When BaYLiTe3 (space group Cmcm) is calculated with PET-OMAD-S (machine-learned potential), the lowest Γ-point phonon frequency excluding acoustic modes (imaginary reported as negative) is 34.85 cm-1.

We ran r2SCAN+rVV10 on SnReS4 (space group P3m1, #156) and found that its lowest Γ-point phonon frequency excluding acoustic modes (imaginary reported as negative) is 25.49 cm-1.

We ran PET-OMAD-S (machine-learned potential) on HfNbCSi (space group P-3m1, #164) and found that its lowest Γ-point phonon frequency excluding acoustic modes (imaginary reported as negative) is 82.28 cm-1.

When LiAuCl2 (space group R-3m, #166) is calculated with DFT-PBEsol, the lowest Γ-point phonon frequency excluding acoustic modes (imaginary reported as negative) is 90.19 cm-1.

When TaW2Mo8 (space group C2/m, #12) is calculated with EAM (force field), the lowest Γ-point phonon frequency excluding acoustic modes (imaginary reported as negative) is 126.5 cm-1.

When layered LiCrO2 (space group R-3m) (+1.6% uniaxial strain along [0001]) is calculated with MACE-MPA-0 (machine-learned potential) (remark: not the ground state), the lowest Γ-point phonon frequency excluding acoustic modes (imaginary reported as negative) is 141.2 cm-1.

We ran PET-OMat-S (machine-learned potential) on Zr8Cr (space group I4/mmm, #139) and found that its lowest Γ-point phonon frequency excluding acoustic modes (imaginary reported as negative) is -36.00 cm-1.

When Y6Ga3O2 (space group I4/mmm, #139) is calculated with DFT-PBEsol, the lowest Γ-point phonon frequency excluding acoustic modes (imaginary reported as negative) is 55.98 cm-1.